{"compound": "YRhAl", "space_group": "Pnma", "method": "DFT-r2SCAN", "lightness (L*)": 77, "a* (CIELAB colour)": 2, "CIELAB b* (+ yellow, − blue)": -1, "C* value in CIELAB color space": 2}
{"compound": "AgCu2SiS4", "space_group": "I-42m", "method": "DFT-r2SCAN", "lightness (L*)": 43, "a* (CIELAB colour)": -3, "CIELAB b* (+ yellow, − blue)": -10, "C* value in CIELAB color space": 11}
{"compound": "tetragonal Tl₅Te₃", "space_group": "I4/mcm", "method": "r²SCAN+rVV10", "lightness (L*)": 77, "a* (CIELAB colour)": -2, "CIELAB b* (+ yellow, − blue)": -3, "C* value in CIELAB color space": 4}
{"compound": "rhombohedral BaSn₄Sb₂", "space_group": "R3̄m", "method": "r²SCAN+rVV10", "lightness (L*)": 84, "a* (CIELAB colour)": 1, "CIELAB b* (+ yellow, − blue)": 1, "C* value in CIELAB color space": 2}
{"compound": "cubic Cu₂AgAu", "space_group": "Fm3̄m", "method": "DFT-r2SCAN", "lightness (L*)": 88, "a* (CIELAB colour)": 2, "CIELAB b* (+ yellow, − blue)": 12, "C* value in CIELAB color space": 12}
{"compound": "tetragonal BaGa₃Sn", "space_group": "I4mm", "method": "DFT-r2SCAN", "lightness (L*)": 81, "a* (CIELAB colour)": 1, "CIELAB b* (+ yellow, − blue)": -3, "C* value in CIELAB color space": 3}
{"compound": "tetragonal Mg₄ZnGa₅", "space_group": "P4/mmm", "method": "DFT-r2SCAN", "lightness (L*)": 90, "a* (CIELAB colour)": 11, "CIELAB b* (+ yellow, − blue)": 4, "C* value in CIELAB color space": 12}
{"compound": "tetragonal LaPtBN", "space_group": "P4/nmm", "method": "DFT-r2SCAN", "lightness (L*)": 58, "a* (CIELAB colour)": 4, "CIELAB b* (+ yellow, − blue)": -5, "C* value in CIELAB color space": 7}
{"compound": "hexagonal HoGa₃", "space_group": "P6₃/mmc", "method": "DFT-r2SCAN", "lightness (L*)": 88, "a* (CIELAB colour)": 0.00, "CIELAB b* (+ yellow, − blue)": 1, "C* value in CIELAB color space": 2}
{"compound": "1T-niobium disulfide", "method": "r²SCAN+rVV10", "lightness (L*)": 66, "a* (CIELAB colour)": 3, "CIELAB b* (+ yellow, − blue)": 21, "C* value in CIELAB color space": 22}
{"compound": "orthorhombic CrRh", "space_group": "Cmmm", "method": "DFT-r2SCAN", "lightness (L*)": 82, "a* (CIELAB colour)": -1, "CIELAB b* (+ yellow, − blue)": 1, "C* value in CIELAB color space": 1}
{"compound": "trigonal KThCu₂P₂", "space_group": "P3̄m1", "method": "DFT-r2SCAN", "lightness (L*)": 64, "a* (CIELAB colour)": 3, "CIELAB b* (+ yellow, − blue)": 0.00, "C* value in CIELAB color space": 3}
{"compound": "monoclinic ScPt₂Si₃", "space_group": "C2/m", "method": "DFT-r2SCAN", "lightness (L*)": 75, "a* (CIELAB colour)": 1, "CIELAB b* (+ yellow, − blue)": 0.00, "C* value in CIELAB color space": 1}
{"compound": "orthorhombic LaPd₂Cu", "space_group": "Pnma", "method": "DFT-r2SCAN", "lightness (L*)": 76, "a* (CIELAB colour)": 0.00, "CIELAB b* (+ yellow, − blue)": -1, "C* value in CIELAB color space": 1}
{"compound": "YTa2N4", "space_group": "Cmcm", "method": "DFT-r2SCAN", "lightness (L*)": 61, "a* (CIELAB colour)": -3, "CIELAB b* (+ yellow, − blue)": -2, "C* value in CIELAB color space": 4}
{"compound": "monoclinic HfAu₆Zn", "space_group": "C2/m", "method": "DFT-r2SCAN", "lightness (L*)": 81, "a* (CIELAB colour)": 1, "CIELAB b* (+ yellow, − blue)": 4, "C* value in CIELAB color space": 4}
{"compound": "La3Pd4Ga7", "space_group": "C2/m", "method": "DFT-r2SCAN", "lightness (L*)": 83, "a* (CIELAB colour)": 0.00, "CIELAB b* (+ yellow, − blue)": 6, "C* value in CIELAB color space": 6}
{"compound": "tetragonal Dy₅Au₂Sb", "space_group": "I4/mcm", "method": "DFT-r2SCAN", "lightness (L*)": 74, "a* (CIELAB colour)": 2, "CIELAB b* (+ yellow, − blue)": 8, "C* value in CIELAB color space": 8}
{"compound": "Y3NS2", "space_group": "Immm", "method": "DFT-r2SCAN", "lightness (L*)": 65, "a* (CIELAB colour)": 15, "CIELAB b* (+ yellow, − blue)": 45, "C* value in CIELAB color space": 48}
{"compound": "Sc6CuSe2", "space_group": "P-62m", "method": "DFT-r2SCAN", "lightness (L*)": 76, "a* (CIELAB colour)": -1, "CIELAB b* (+ yellow, − blue)": 11, "C* value in CIELAB color space": 11}
{"compound": "monoclinic Sr₆Pd₂Cu", "space_group": "C2/m", "method": "r²SCAN+rVV10", "lightness (L*)": 79, "a* (CIELAB colour)": 4, "CIELAB b* (+ yellow, − blue)": 17, "C* value in CIELAB color space": 18}
{"compound": "monoclinic Ba₃Mg₂In₄", "space_group": "C2/m", "method": "DFT-r2SCAN", "lightness (L*)": 76, "a* (CIELAB colour)": 1, "CIELAB b* (+ yellow, − blue)": -1, "C* value in CIELAB color space": 2}
{"compound": "tetragonal Nb₄W₅Mo", "space_group": "P4/mmm", "method": "DFT-r2SCAN", "lightness (L*)": 80, "a* (CIELAB colour)": 1, "CIELAB b* (+ yellow, − blue)": 2, "C* value in CIELAB color space": 3}
{"compound": "hexagonal BaSrIn₆", "space_group": "P6̄m2", "method": "DFT-r2SCAN", "lightness (L*)": 83, "a* (CIELAB colour)": -1, "CIELAB b* (+ yellow, − blue)": 4, "C* value in CIELAB color space": 4}
{"compound": "rhombohedral Ir₂AuIn₄", "space_group": "R3̄m", "method": "DFT-r2SCAN", "lightness (L*)": 79, "a* (CIELAB colour)": 0.00, "CIELAB b* (+ yellow, − blue)": -1, "C* value in CIELAB color space": 1}
{"compound": "tetragonal Y₃Mg₂Zn", "space_group": "P4/mmm", "method": "DFT-r2SCAN", "lightness (L*)": 78, "a* (CIELAB colour)": 0.00, "CIELAB b* (+ yellow, − blue)": 3, "C* value in CIELAB color space": 3}
{"compound": "Heusler TbAg₂In", "method": "DFT-r2SCAN", "lightness (L*)": 80, "a* (CIELAB colour)": -4, "CIELAB b* (+ yellow, − blue)": 9, "C* value in CIELAB color space": 10}
{"compound": "orthorhombic La₃Zn₄Ga₄", "space_group": "Immm", "method": "DFT-r2SCAN", "lightness (L*)": 76, "a* (CIELAB colour)": -1, "CIELAB b* (+ yellow, − blue)": 1, "C* value in CIELAB color space": 2}
{"compound": "LaNiPtAl2", "space_group": "P4/nmm", "method": "DFT-r2SCAN", "lightness (L*)": 79, "a* (CIELAB colour)": 4, "CIELAB b* (+ yellow, − blue)": 6, "C* value in CIELAB color space": 8}
{"compound": "monoclinic NbPd₂Cu₂", "space_group": "C2/m", "method": "DFT-r2SCAN", "lightness (L*)": 78, "a* (CIELAB colour)": 3, "CIELAB b* (+ yellow, − blue)": 0.00, "C* value in CIELAB color space": 3}
{"compound": "monoclinic Y₂AgIn₂", "space_group": "C2/m", "method": "DFT-r2SCAN", "lightness (L*)": 71, "a* (CIELAB colour)": 2, "CIELAB b* (+ yellow, − blue)": 4, "C* value in CIELAB color space": 4}
{"compound": "tetragonal TiWRh₆", "space_group": "P4/mmm", "method": "DFT-r2SCAN", "lightness (L*)": 85, "a* (CIELAB colour)": 2, "CIELAB b* (+ yellow, − blue)": -4, "C* value in CIELAB color space": 4}